With r²SCAN+rVV10, we obtain for the reaction OMe* → O* + CH3* (ligand's decomposition on a metal; following MeOH → OMe* + H) on uncovered Ir(111) surface (A = 1.02 nm² per surface cell) a O-C distance at the transition state (a bond that the reaction breaks) of 1.87 Å and a lower bound on the transition state's imaginary frequency of 648 cm-1.